Calculations on Li₂Ni₃GaO₆ in C2, #5 with PBE+U yield an enthalpy of formation of -1.68 eV per atom.